Computed values

DFT-r2SCAN run on Fe3Ni6Ga (P2_1/m) finished: minimum anti-site pair energy = -0.04 eV
r2SCAN+rVV10 run on AgCd2GaSe4 (I-42m) finished: volume = 26.4 Å3/atom
DFT-HSE06 run on antimony pentafluoride (C2/c) finished: calculated lowest direct bandgap = 6.10 eV, calculated band gap in the presence of spin-orbit coupling = 5.98 eV
DFT-r2SCAN run on (110) cubic BaNbO3 surface finished: E_surf = 1.52 J m-2
r2SCAN+rVV10 run on Lu3SbSe2 (P-3m1) finished: ρ = 9.42 g/cm^3, decomposition energy ΔE_d (compound minus competing phases) = 31 meV atom⁻¹, atomization energy per atom = 5.27 eV atom⁻¹, density of states at the Fermi energy = 0.37 per eV per atom
r2SCAN+U run on K2Ni3F8 (C2/m) finished: volume = 14.8 Å3/atom
DFT-r2SCAN run on PbSc2O2 (I4/mmm) finished: volume = 17.5 Å3/atom
DFT-HSE06 run on NaSrZrSbO6 (F-43m) finished: calculated lowest direct bandgap = 5.51 eV, calculated band gap in the presence of spin-orbit coupling = 5.47 eV